crystal, symmetry, functional, remark, enthalpy of mixing ΔH_mix from the I-42m end members Cs3TcO4 and Rb3TcO4 [meV per atom]
TcRb2CsO4, I-42m, TPSSh, doubtful: it includes the strain energy of another functional's geometry, -6.444